DFT results

- V₅Nb [#65]: EV93 near-Fermi-level density of states (DOS, window half-width ≈ 0.2 eV) 1.678 states/eV per atom
- FeSnSi2 [Cmcm]: vdW-DF-cx (remark: doubtful: it includes the strain energy of another functional's geometry) ΔH_f -0.03 eV/atom
- cubic ReO₃: LDA near-Fermi-level density of states (DOS, window half-width ≈ 0.4 eV) 0.222 states/eV per atom
- SiO₂ [#12]: PBEsol conduction-band effective mass 0.43 m_e [experiment: SiO2 (amorphous): electron mass 0.5 m_e (film, tunnelling effective mass, thermally grown thin oxide, Fowler-Nordheim tunnelling)]
- SO₂Cl₂ [#43]: r2SCAN+D3(BJ) V/N 20.7 Å³ per atom
- ordered Mg₀.₂Cd₀.₄Hg₀.₄Se [#44]: PET-MAD-S 1.6 (machine-learned potential) energy relative to the I4̄m2 ordering 2.876 meV atom⁻¹
- NiRb₃O₂ [#136], non-spin-polarized: SCAN (remark: doubtful: it includes the strain energy of another functional's geometry) energy with respect to the ferromagnetically initialized state 653.0 meV per Ni atom
- Cd3SnSSe3 [Cm]: PBEsol near-Fermi-level density of states (DOS, window half-width ≈ 0.2 eV) 0.104 states/eV per atom